* fluorinated β-Ga2O3(010) with 11.6 F/nm², ligand transfer F* + SiBr4 → Br* + SiFBr3, which hands Br to a top Ga atom (originally bonded to 3 F and 2 O), 1.37 nm² cell: HSE06-D3(BJ)//r2SCAN+rVV10 (remark: r2SCAN+rVV10 missed its lab check on barriers; the saddle covers only part of the step; the surface is metastable, as it has a lower form) activation barrier (from the adsorbed state) 0.71 eV, transition-state energy (relative to the separated reactants) -0.24 eV, reverse barrier (from the adsorbed products) 1.46 eV, overall barrier (largest rise from any state to a later one, desorption included) 0.71 eV
* orthorhombic MgNi2P (Pnma), r2SCAN structure, axes c < b < a: HSE06 + Boltzmann transport with a constant mean free path (remark: the same calculation in r2SCAN missed its lab check; a component's sign depends on the scattering that is assumed; so anisotropic that a polycrystal's value can lie far from the mean) ordinary weak-field Hall coefficient at 295 K (negative if electron-like) (field along a) 1.93 ×10⁻¹⁰ m³/C, ordinary weak-field Hall coefficient at 295 K (negative if electron-like) (field along b) 1.61 ×10⁻¹⁰ m³/C, ordinary weak-field Hall coefficient at 295 K (negative if electron-like) (field along c) 7.44 ×10⁻¹⁰ m³/C, ordinary weak-field Hall coefficient at 295 K (negative if electron-like) (averaged over directions) 3.66 ×10⁻¹⁰ m³/C